crystal	case	method	remark	0/-2 trap level above the valence band edge of amorphous In2O3 [eV]
interstitial O atom in the vicinity of the a-HfO2/a-In2O3 interface	2.3 Å deep in the a-In2O3 layer measured from interface 2, with bonds to 1 In and 1 O when charged +2, and to 3 In when charged -2	HISS	one site in one model; the glass itself may hold the carrier; the defect moves or rebonds away from this site; not converged with the cell's size; its depth differs with its charge; the same calculation in HSE06 missed its lab check	2.47